Calculated properties

[ωB97M-V//ωB97X-D3(BJ)] the gas-phase dissociation AlCl2(OSiH3)⁻ → AlCl(OSiH3)⁻ + Cl (remark: not checked against measurements): ΔE of dissociation at 0 K = 3.85 eV
[r2SCAN] ordered Sc0.125Al0.875N (Cm), Ta incorporated on the Al sublattice, chemically ordered alloy, 2a site, 4 N neighbors, mean bond length 1.91 Å (remark: this charge state isn't settled): nearest-neighbor Ta-N distance (charge state 0) = 2.01 Å, Δr(Ta) from the lattice site, q = 0 = 0.27 Å, nearest-neighbor Ta-N distance (charge state -1) = 1.95 Å, Δr(Ta) from the lattice site, q = -1 = 0.25 Å
[r2SCAN+rVV10] CoSi2(111) without adsorbates, its outer trilayer consisting of one Co plane between two Si planes, surface Si atom (bonded to 3 Co and 3 Si, and to F of the adsorbate; 0.1 Å below the adsorbate-free surface's top heavy atom) beside reacted CF3 (split into CF2 (on Co and Si) and F (on Si)), adsorbed at a surface density of 0.91 × 10¹⁴ per cm² (remark: other products may be lower): shortest Si–Co bond length = 2.31 Å, maximum Si–Co bond length = 2.32 Å, d_min(Si–Si) = 2.57 Å, longest Si-Si bond distance = 2.58 Å, substrate–adsorbate bond distance d(Si–F) = 1.60 Å
[HISS] H-terminated Ge dangling bond (Ge2O≡Ge-H) near the Al2O3/Ge(001) interface, 0.2 Å above the lower Ge(001)/Al2O3 interface, in the Ge, interface 2 (remark: one site in one model; shallow levels aren't counted; a lower structure may be missing): thermodynamically stable charge state across the entire band gap of Ge = 0.00 e